Calculated properties

Formula & Symmetry & Method & Result \\
\hline
Mn3Si & Pm-3n & DFT (PBEsol) & shear elastic modulus 113 GPa; Young's modulus 294 GPa \\
K4HgP2 & R-3m & HSE06 with spin-orbit coupling & calculated band-gap energy 1.70 eV \\